{"formula": "MoB4", "sg": "Immm", "xc": "r2SCAN", "atomic volume [Å³/atom]": 8.5}
{"formula": "tetragonal Sn(O₂)₂", "sg": "I4₁/amd", "xc": "r²SCAN+rVV10", "atomic volume [Å³/atom]": 15.4}